Calculated properties

CdIn4Sb4S (space group Imm2) by r2SCAN+rVV10 → shear modulus 21 GPa, Young's modulus 55 GPa